Simulation summary

Q: What does DFT-PBE give for the (100) surface of Ru2PAs [Pmn21] (6.4 Å film)?
A: The density of states within about 0.2 eV of the Fermi energy is 0.841 states/eV per atom.

Task: estimate the DFT (r2SCAN) result for orthorhombic NiCoGeSi(010) surface [Pmc2₁] (film 17.7 angstroms in thickness) (remark: doubtful: it includes the strain energy of another functional's geometry).
Answer: E_surf 2.11 J m-2

Q: What does DFT (r2SCAN) give for germanium on the nickel site (Ge_Ni) in delafossite NiAgO₂ [R3̄m] (Ge doping level: 25%)?
A: The density of states within about 0.4 eV of the Fermi energy is 0.295 states/eV per atom, the degree of spin polarisation around E_F is 96.89 %, the cell spin magnetic moment is 4 μ_B and the maximum local spin moment is 1.223 μ_B.

Task: estimate the DFT (r2SCAN) result for a sheet of GaInTeSe (remark: doubtful).
Answer: EA 4.18 eV

Q: What does r2SCAN+rVV10 give for FeB-type TiSi(100) surface [Pnma] (film 16.3 angstroms in thickness)?
A: The work function Φ is 2.95 eV.

Q: What does DFT (LDA) give for a (0001) film of Hg₃Li (t ≈ 7 Å, outermost Hg atoms replaced with Cu)?
A: The work function Φ is 3.95 eV.

Task: estimate the DFT (r2SCAN) result for carbon on the nitrogen site (C_N) (site 2 of 4) in monoclinic Si₂GeN₄ [P2₁/m] (1/16 substitution).
Answer: cell spin magnetic moment 0.999 μ_B and maximum local spin moment 0.386 μ_B

Q: What does hybrid DFT (HSE06) give for a sheet of monoclinic ordered In₀.₇₅Ga₀.₂₅Se [Pm] (2-layer-thick film) (remark: doubtful)?
A: The EA is 4.29 eV.